Computed values

Q: What does HSE06 hybrid DFT give for an In substitutional on Sc (site 1 of 2) in ScY₃O₆ [R3̄] (1-in-4 replacement)?
A: The a-axis length is 9.436 Å, the c-axis lattice parameter is 10.99 Å, the average distance from the dopant site to its 6 nearest neighbors is 2.153 Å and the relative variation of the volume per atom is 0.682 %.

Task: estimate the r2SCAN meta-GGA result for a Zn substitutional on In (12-fold site) in In₅AgY [P4/mmm] (1-in-20 replacement).
Answer: a-axis length 4.805 Å, c-axis lattice parameter 7.346 Å, average distance from the dopant site to its 12 nearest neighbors 3.209 Å and relative variation of the volume per atom -1.479 %

Task: estimate the r2SCAN meta-GGA result for Ge substituting for Ga (next to 4 Sb) in Ga5PSb4 [I-4] (1 in 20).
Answer: a-axis length 9.495 Å, c-axis lattice parameter 6.015 Å, average distance from the dopant site to its 4 nearest neighbors 2.672 Å and relative variation of the volume per atom 1.125 %

Task: estimate the r2SCAN meta-GGA result for a Cd substitutional on Ga in GaIn₅P₂As₄ [P3m1] (1-in-4 replacement).
Answer: a-axis length 4.226 Å, c-axis lattice parameter 20.78 Å, average distance from the dopant site to its 4 nearest neighbors 2.620 Å and relative variation of the volume per atom 0.611 %

Task: estimate the HSE06 hybrid DFT result for monoclinic BaCO₃.
Answer: a-axis length 4.559 Å, b lattice parameter 5.289 Å and c-axis lattice parameter 7.027 Å

Task: estimate the r2SCAN meta-GGA result for MoCu [P4/mmm].
Answer: a-axis length 2.560 Å and c-axis lattice parameter 4.136 Å

Q: What does r2SCAN meta-GGA give for a La substitutional on Y in VYOSe₂ [C2/m] (1-in-6 replacement)?
A: The a-axis length is 11.60 Å, the b lattice parameter is 3.728 Å, the c-axis lattice parameter is 8.439 Å, the average distance from the dopant site to its 3 nearest neighbors is 2.444 Å and the relative variation of the volume per atom is 1.054 %.

Q: What does r2SCAN meta-GGA give for Ga₂MgSiN₄ [I4̄2m]?
A: The a-axis length is 4.538 Å and the c-axis lattice parameter is 8.505 Å.

Q: What does r2SCAN meta-GGA give for Al₃Co₄Hf [P4/mmm]?
A: The a-axis length is 4.135 Å and the c-axis lattice parameter is 5.827 Å.

Task: estimate the DFT (PBEsol) result for an Er substitutional on Y in 2H-CuYO₂ [P6₃/mmc] (1-in-8 replacement).
Answer: a-axis length 3.513 Å, c-axis lattice parameter 11.25 Å, average distance from the dopant site to its 6 nearest neighbors 2.267 Å and relative variation of the volume per atom -0.157 %

Q: What does r2SCAN meta-GGA give for Ge substituting for In (site 3 of 6) in In6GaP3As4 [R3m] (5.56% Ge)?
A: The a-axis length is 4.215 Å, the c-axis lattice parameter is 72.07 Å, the average distance from the dopant site to its 4 nearest neighbors is 2.444 Å and the relative variation of the volume per atom is -0.438 %.

Q: What does r2SCAN meta-GGA give for a W substitutional on Sc in Heusler GaCu₂Sc (1-in-8 replacement)?
A: The a-axis length is 6.106 Å, the average distance from the dopant site to its 8 nearest neighbors is 2.568 Å and the relative variation of the volume per atom is -1.195 %.

Task: estimate the r2SCAN meta-GGA result for Cu substituting for Mg in MgY2Rh [P4/mmm] (1 in 8).
Answer: a-axis length 3.521 Å, c-axis lattice parameter 7.526 Å, average distance from the dopant site to its 12 nearest neighbors 3.314 Å and relative variation of the volume per atom -3.095 %

Task: estimate the HSE06 hybrid DFT result for ordered Cs₀.₂Rb₀.₈Br [Immm].
Answer: a-axis length 4.980 Å, b lattice parameter 7.069 Å, c-axis lattice parameter 24.95 Å, ρ 3.305 g/cm3, average nearest-neighbour interatomic distance 3.488 Å and shortest interatomic distance 3.467 Å

Task: estimate the r2SCAN meta-GGA result for Al₃Cu₂Ba [P6/mmm].
Answer: a-axis length 5.670 Å and c-axis lattice parameter 4.133 Å

Q: What does r2SCAN meta-GGA give for Ge substituting for Al (site 2 of 3) in MoAl5 [P6322] (1 in 30)?
A: The a-axis length is 4.880 Å, the c-axis lattice parameter is 8.807 Å, the average distance from the dopant site to its 12 nearest neighbors is 2.780 Å and the relative variation of the volume per atom is 0.018 %.

Task: estimate the r2SCAN meta-GGA result for a Ta substitutional on Zn in ilmenite-type ZnSiO₃ [R3̄] (1-in-8 replacement).
Answer: a-axis length 4.734 Å, c-axis lattice parameter 14.28 Å, average distance from the dopant site to its 3 nearest neighbors 2.172 Å and relative variation of the volume per atom 3.039 %

Task: estimate the r2SCAN meta-GGA result for ZnBaGe [Cmcm].
Answer: a-axis length 4.423 Å, b lattice parameter 7.670 Å, c-axis lattice parameter 9.772 Å, ρ 5.517 g/cm3, average nearest-neighbour interatomic distance 2.878 Å and average distance d_avg from Zn to the 3 nearest atoms 2.555 Å

Q: What does r2SCAN meta-GGA give for a Ni substitutional on Si in Sc₃SiC [Pm3̄m] (1-in-7 replacement)?
A: The a-axis length is 4.423 Å, the average distance from the dopant site to its 12 nearest neighbors is 3.071 Å and the relative variation of the volume per atom is 0.314 %.

Q: What does r2SCAN meta-GGA give for a Ni substitutional on Pd in PtPdCaGe₂ [I4̄m2] (1-in-5 replacement)?
A: The a-axis length is 4.288 Å, the c-axis lattice parameter is 10.10 Å, the average distance from the dopant site to its 4 nearest neighbors is 2.356 Å and the relative variation of the volume per atom is -1.192 %.

Task: estimate the r2SCAN meta-GGA result for a Tl substitutional on Al in Al₂Ru [Fddd] (6.25% Tl-doped).
Answer: a-axis length 4.753 Å, b lattice parameter 8.065 Å, c-axis lattice parameter 8.844 Å, average distance from the dopant site to its 10 nearest neighbors 2.746 Å and relative variation of the volume per atom 2.774 %

Task: estimate the r2SCAN meta-GGA result for Au substituting for Ir (next to 8 Ir and 4 Ru) in RuIr3 [P4/mmm] (1 in 24).
Answer: a-axis length 2.711 Å, c-axis lattice parameter 7.682 Å, average distance from the dopant site to its 12 nearest neighbors 2.757 Å and relative variation of the volume per atom 0.653 %

Task: estimate the r2SCAN meta-GGA result for Bi substituting for Zn (6-fold site) in Zn2TiO4 [P4322] (1 in 8).
Answer: a-axis length 6.113 Å, c-axis lattice parameter 8.480 Å, average distance from the dopant site to its 6 nearest neighbors 2.302 Å and relative variation of the volume per atom 4.976 %

Task: estimate the r2SCAN meta-GGA result for GaBP₂ [P4̄m2].
Answer: a-axis length 3.488 Å and c-axis lattice parameter 5.144 Å